First-principles data

Compound	Space group	Method	Remark	Result
P-4m2 HgCdTe2(001) [zincblende (100)] on Fm-3m PbPo(100)	-	r²SCAN+rVV10 with HSE06 band edges	-	valence band offset (HgCdTe2 relative to PbPo) -0.616 eV; conduction band offset (HgCdTe2 relative to PbPo) -0.325 eV
LaSn3(111)/Mg2Ge(111) stack	-	r²SCAN+rVV10 with HSE06 band edges	this method failed a lab check: a barrier's change between two metals on one substrate	Schottky barrier height for electrons 0.0873 eV; Schottky barrier height for holes 0.334 eV
Fe3Si(100)/AgCuS(010)	-	r²SCAN+rVV10	this method failed a lab check: work of separation	ideal work of separation (W_sep) 2.87 J m⁻²
Zn3Al2Te6	R3	an optimally tuned hybrid (PBE-based, with a spin-orbit correction)	-	min. direct gap minus E_g (optimally tuned hybrid DFT) 0.00 eV
TiGe2(010)/CaMg2As2(0001)	-	r²SCAN+rVV10	-	shortest interatomic distance across the interface 2.51 Å; interface dipole potential 1.31 eV
MoxW1−xSe2 (x = 0.75)/GaTe van der Waals heterostructure	-	HSE06 with r²SCAN's spin-orbit shift	-	calculated E_g(GaTe) 2.11 eV; calculated E_g(Mo0.75W0.25Se2) 1.78 eV
Ta2C(0001)/La2Si2O7(011)	-	r²SCAN+rVV10	-	shortest interatomic distance across the interface 2.14 Å; interface dipole potential 3.06 eV
I4/mcm Mo5Si3(100) on Fddd TiSi2(111)	-	r²SCAN+rVV10	-	ideal work of separation (W_sep) 3.69 J m⁻²; shortest interatomic distance across the interface 2.40 Å; work function of Mo5Si3 minus that of TiSi2 -0.338 eV
I-42d AgAlS2(101) on Ima2 Ba2In2O5(100)	-	r²SCAN+rVV10	-	ideal work of separation (W_sep) 2.22 J m⁻²; shortest interatomic distance across the interface 1.71 Å; interface dipole potential 0.989 eV
SrGa4O7(100)/SrN2O6(111) heterostructure	-	r²SCAN+rVV10 with HSE06 band edges	-	valence band offset (SrGa4O7 relative to SrN2O6) 0.770 eV; conduction band offset (SrGa4O7 relative to SrN2O6) -0.637 eV
ThOSe(001)/SrTiO3(100) heterostructure	-	r²SCAN+rVV10 with HSE06 band edges	-	valence band offset (ThOSe relative to SrTiO3) 0.214 eV; conduction band offset (ThOSe relative to SrTiO3) -1.81 eV
P42/mnm RuO2(100) on Fm-3m Co2MnSi(110)	-	r²SCAN+rVV10	-	shortest interatomic distance across the interface 1.71 Å; work function of RuO2 minus that of Co2MnSi 0.985 eV
Al(100)/Y2BiO2(103), lattice match 3	-	r²SCAN+rVV10	-	ideal work of separation (W_sep) 1.25 J m⁻²; shortest interatomic distance across the interface 1.81 Å; work function of Al minus that of Y2BiO2 0.925 eV
F-43m GaP(110) on Pm-3m TlCl(110)	-	r²SCAN+rVV10 with HSE06 band edges	-	valence band offset (GaP relative to TlCl) 1.48 eV; conduction band offset (GaP relative to TlCl) 1.42 eV
KNbO3/KxNa1−xSbO3 (x = 0.5), coherently strained to (001)-oriented K0.5Na0.5SbO3	-	a dielectric-dependent hybrid + spin-orbit coupling	-	valence band offset (KNbO3 relative to K0.5Na0.5SbO3) 0.581 eV; calculated E_g(KNbO3) 2.99 eV; calculated E_g(K0.5Na0.5SbO3) 2.58 eV
Immm K2PtS2(001) on P21/c TaON(100)	-	r²SCAN+rVV10	-	ideal work of separation (W_sep) 0.622 J m⁻²; shortest interatomic distance across the interface 2.62 Å; interface dipole potential -2.96 eV